Simulation summary

## orthorhombic MnO3 (space group Ama2, #40)
r2SCAN meta-GGA results
density: 2.98 g/cm³
energy above competing phases: 392 meV/atom
cohesive energy: 4.04 eV/atom

## orthorhombic ScAlP (space group Cmme, #67)
r²SCAN+rVV10 results
volume: 17.8 Å³/atom

## orthorhombic MnScF7 (space group Imma, #74)
r²SCAN+U results
net magnetic moment: 0.00 μB/atom

## cubic Sr3YScAs4 (space group P-43n, #218)
r2SCAN meta-GGA results
formation energy: -1.41 eV/atom

## monoclinic CoTiO3F (space group Cc, #9)
r²SCAN+U results
net magnetic moment: 0.00 μB/atom

## trigonal LiMgCo3Sn3 (space group P-3m1, #164), double counting: fixed, bands: r2scan, kelvin: 600
r²SCAN+DMFT at 600 K with a fixed double counting, paramagnetic results
paramagnet's gap by DMFT: 0.0 eV
paramagnet's largest lasting local moment along one axis by DMFT: 0.45 μB
largest instantaneous local moment along one axis by DMFT: 1.44 μB

## alpha-Al2S3 (space group P61)
derived from r²SCAN and from the RPA on formation and cohesion (on r²SCAN's orbitals) results
excess of the RPA's formation energy over the functional's: -0.10 eV per atom

## BaAu2NbS4 (space group P1)
r2SCAN meta-GGA results
volume: 24.2 Å³/atom

## monoclinic V3O7 (space group C2/c, #15)
r2SCAN meta-GGA results
bulk modulus: 128 GPa

## ε-FeSi (space group P213, #198)
r2SCAN meta-GGA results
remark: the magnetic order is undecided
largest atomic moment: 1.50 μB
magnetisation: 0.00 T
size of the spin polarisation at Fermi level: 0.00 %
lead of parallel spins over the best other order: -2 meV per magnetic atom
experimental value: FeSi (phase not stated): saturation moment per atom 0.1 μB (5 K, disordered alloy, per Fe atom, magnetisation measurements)

## triclinic NaLiCuOF2 (space group P-1, #2)
r2SCAN meta-GGA results
formation energy: -2.24 eV/atom

## monoclinic Ta2O5 (space group C2/m, #12)
r2SCAN meta-GGA results
calculated band gap: 2.84 eV
experimental value: Ta2O5 (phase not stated): band gap 4.2 eV (300 K)

## Mg2WSe5 (space group P1)
r²SCAN+rVV10 results
formation energy: -0.91 eV/atom

## monoclinic In2CrO3 (space group Cm, #8)
r²SCAN+U results
remark: the magnetic order is undecided
net magnetic moment: 0.50 μB/atom

## tetragonal Ti4CrZn3Ga8 (space group P4/mmm, #123)
DFT (PBEsol) results
shear modulus: 81 GPa
Young's modulus: 199 GPa

## rhombohedral CoInGaO4 (space group R3m, #160)
r²SCAN+U results
calculated least direct gap: 1.22 eV